Simulation summary

## gaseous ZnCl(OtBu)
PBE0-D3(BJ) results
magnitude of the dipole moment: 2.00 D
HOMO level: -7.69 eV
computed ΔE_HOMO-LUMO: 6.56 eV
E_ZPE: 332.0 kJ/mol
standard molar entropy S°_m(298 K): 405 J/(mol K)
ω of the strongest IR band (harmonic): 1222 1/cm

## ZnO, Zn-site Sb
HSE06 + a hydrogenic model with r²SCAN's band mass results
remark: the host's gap may be too narrow
(1+/0) level relative to the valence band maximum: 2.51 eV
(1+/0) level's depth below the conduction band minimum: 0.03 eV